Compound	System	Functional	Remark	O K-edge onset energy (σ = 0.25 Mb) [eV]	Spectral centroid Ec of the oxygen K-edge absorption in the range 528 to 548 eV [eV]	Photon energy of the 1st of 4 absorption maxima at the oxygen K edge [eV]	Energy of the 2nd of 4 peaks in the O K-edge XANES [eV]	hν at O K-edge XAS peak 3 of 4 [eV]	O K-edge XAS peak position (4th of 4 peaks) [eV]
amorphous InGaZnO4 (cooled at 270 K/ps)	O atom (neighbours Zn at 1.90 Å (which has 4 O), Zn at 1.95 Å (4 O), In at 2.09 Å (5 O), Zn at 2.09 Å (5 O); 3.29 Å from the defect) at an O vacancy (charge 0; the missing O was bonded to 1 In, 1 Ga and 1 Zn; nearest metals Ga at 1.6 Å, In at 2.4 Å, Zn at 2.5 Å, Zn at 2.8 Å and In at 3.0 Å), 1 eV broadening, energy scale calibrated to ZnO's measured peak	LAK with a full core hole on r²SCAN geometries	such values missed their lab check; a learned potential made the glass; it may ionize in a larger cell	531.63	538.93	534.3	536.1	539.3	545.2